| Crystal | Space group | System | Functional | Remark | Total magnetic moment per atom [Bohr magnetons per atom] |
|---|---|---|---|---|---|
| rhombohedral MnNiAs2O6 | R3m | - | WC | - | 0.50 |
| tetragonal Ta2NbVSe16 | I422 | - | DFT-PBEsol | - | 0.03 |
| orthorhombic RhCo (1 0 0) | Pmmn | film thickness 7.8 Å | DFT (LDA) | - | 0.93 |
| brunogeierite (Fe2GeO4) | - | - | DFT (LDA) | - | 1.14 |
| γ-Ni2SiO4 | - | - | DFT-PBE | - | 0.57 |
| tetragonal TiAu2 (0 0 1) | I4/mmm | film thickness 8.5 Å | AM05 | - | 0.05 |
| B2 FeAl (1 1 0) | - | film thickness 8.0 Å | PW91 | - | 0.65 |
| rhombohedral Bi2ScFeO6 | R3 | - | DFT (LDA) | - | 0.50 |
| Fe5CoNi2 | Cmm2 | (010) surface, 7.7 Å film | vdW-DF-cx | - | 2.00 |
| MnTe2 | - | (001) film, about 8 Å thick | DFT-PBE | - | 1.02 |
| FeRh | - | (110)-oriented slab, ~10 Å thick | DFT-PBEsol | - | 2.11 |
| hexagonal CoCu | P-6m2 | - | DFT-PBE | - | 0.82 |
| cubic Ni (1 1 1) | Fm-3m | film thickness 12.2 Å | DFT (LDA) | - | 0.64 |
| bcc Fe | Im-3m | (001) surface, 5.7 Å film | DFT-PBE | - | 2.73 |
| Zr2SnMoTe8 | P2/m | - | HSE03 | not the ground state | 0.12 |
| monoclinic PdNi5 (1 0 0) | C2/m | film thickness 18.6 Å | DFT-PBE | - | 0.63 |